Calculated properties

With LDA, we obtain for Hf$_2$TiCN$_2$ (P3m1, no. 156) a density of states N(E) averaged over approximately E$_F$ ± 0.2 eV of 0.301 states/eV per atom.
With PBEsol, we obtain for tr3-calcium disilicide (remark: doubtful: the k-mesh, or the interpolation on it, may be too coarse) an e-ph coupling constant of 0.166.
When CdS (hexagonal, P63mc) is measured, the thermal conductivity is 15.9 W/(m K) (single crystal, 298 K). With PBEsol, we obtain for zinc-blende CdS (F-43m) a directionally averaged lattice thermal conductivity κ$_L$ at 300 K of 14.90 W/(m·K) and an average κ$_L$ at 300 K (isotopically pure) of 15.68 W/(m·K).
With PBE, we obtain for HfZrTiN$_3$ (I4mm, no. 107) (remark: doubtful: it includes the strain energy of another functional's geometry) a ΔH$_f$ of -1.90 eV atom⁻¹.
Calculations on GaAlP$_2$ (P$\bar{4}$m2, no. 115) with PBEsol on HSE06 bands + SOC yield a hole drift mobility μ$_p$ (⊥ c, T = 300 K) of 135.2 cm²/Vs, a μ$_h$ along c at 300 K of 129.2 cm²/Vs, a mean mobility of holes parallel to the strained plane at 300 K of 132.2 cm²/Vs and a hole mobility perpendicular to the strained plane at 300 K of 135.2 cm²/Vs.
Calculations on Pt$_2$Al$_3$ (P$\bar{3}$m1, no. 164) (under biaxial strain of +3% in the (0001) plane, other dimensions fixed) with vdW-DF-C09 yield a calculated band gap E$_g$ of 0.00 eV.
With PET-OMat-S (machine-learned potential), we obtain for TaNbN (P4/nmm, no. 129) (remark: without LO-TO splitting) a highest Γ-point phonon frequency of 576 cm^-1.
With LDA, we obtain for WMoGe (P3m1, no. 156) an atomic volume of 15.1 Å³ per atom.